{"compound": "TaHfTi2C2N2", "space_group": "C2/m", "system": "2/2 SL", "method": "DFT (r2SCAN)", "volume [Å³ per atom]": 10.7}
{"compound": "CaPt2BiSb", "space_group": "P21/m", "method": "PET-MAD-S 1.6 (machine-learned potential)", "volume [Å³ per atom]": 23.8}
{"compound": "In2BPBi2", "space_group": "I-4m2", "method": "PET-OMAD-S (machine-learned potential)", "elastic constant C44 [GPa]": 27.61, "highest zone-centre vibration of the computed cell [cm⁻¹]": 434.9, "Poisson's ratio (Hill average)": 0.342, "longitudinal speed of sound in a polycrystal [km/s]": 3.368, "transverse speed of sound in a polycrystal [km/s]": 1.652, "elastic Debye temperature [K]": 183.3}
{"compound": "ordered Mg0.5Zn0.5Se", "space_group": "P-421m", "system": "2/2 SL", "method": "hybrid DFT (HSE06)", "hole mass (harmonic mean over directions) [m_e]": 0.816}